amorphous Ga-Zn oxide (Ga:Zn = 1:1), O atom (bonded to 2 Ga and 1 Zn; 3.53 Å from the defect) at interstitial H (charge +1; as a hydroxyl; nearest metals Ga at 2.4 Å, Zn at 2.6 Å, Zn at 2.6 Å, Ga at 2.6 Å and Zn at 2.7 Å) by r²SCAN (remark: such values missed their lab check; a learned potential made the glass) → quadrupole coupling C_Q of ¹⁷O 4.75 MHz, field-gradient asymmetry η 0.64
Si–N bond cleavage in the silicon nitride cluster model Si(NHSiH3)(NH2)2-NH2 by HF with H3PO4 in aqueous solution, 3 extra explicit H2O, [preassociated etchant] = 1 M, associative mechanism by PBE0-D3(BJ)/SMD//B3LYP-D4 (remark: this method missed its lab check; ωB97M-V's Si-N barriers are far below those from measured etch rates) → Gibbs energy barrier at 25 °C (largest rise from the reactants or any minimum reached first) 82.5 kJ/mol, log10 of the Eyring rate per bond in s⁻¹ (25 °C, 1 mol/L of preassociated etchant) -1.7